Simulation summary

[GFN1-xTB (tight binding)] ordered Sn0.25Ge0.5Si0.25 in Cm, monoclinic, ε_[100] = -3%, uniaxial: atomic volume = 25 Å³/atom
[PBEsol] MoAs in P63/mmc, hexagonal, in the MoP lattice: mean nearest-neighbor separation = 2.438 Å, ⟨d⟩ from the As site to its 6 NNs = 2.441 Å
[HSE06@PBE] Sb3Se4Br in C2/m, monoclinic: theoretical minimum direct energy gap = 1.268 eV
[PBEsol] Al2GaSb3 in I-4m2, tetragonal: D_calc = 4.650 g/cm3, mean nearest-neighbor separation = 2.662 Å, length of lattice vector a = 4.353 Å, lattice constant c = 18.43 Å, ⟨d⟩ from the Sb site to its 4 NNs = 2.664 Å
[HSE06@PBE] GeSb2Te4, freestanding sheet (remark: doubtful): valence band maximum below the vacuum level = 5.3 eV
[PBEsol] AgCs2SbF6 in Fm-3m, cubic: atomic volume = 20 Å³/atom
[PBE] NbTa in Pm-3m: bulk elastic modulus = 188 GPa
[PBE] SnSi5 in P3m1, trigonal: length of lattice vector a = 4.002 Å, lattice constant c = 9.848 Å, D_calc = 3.151 g/cm3, mean nearest-neighbor separation = 2.401 Å, d_min(Sn–first shell) = 2.527 Å, maximum distance from Sn to its first-shell neighbors = 2.618 Å
[SCAN] ordered Ge0.7Si0.3 in R3m, rhombohedral: theoretical energy gap = 0.6 eV
[EAM (force field)] AlWTi in P-6m2, hexagonal (remark: without LO-TO splitting): top zone-centre optical mode = 253 cm-1
[AM05] CeOSe in F-43m (remark: doubtful): conduction-band effective mass = 3.86 m_e
[PBE] Al6As5Sb in P3m1, trigonal, under biaxial strain of +1% in the (0001) plane, other dimensions fixed: mean nearest-neighbor separation = 2.506 Å, d_min(As–first shell) = 2.489 Å, maximum distance from As to its first-shell neighbors = 2.526 Å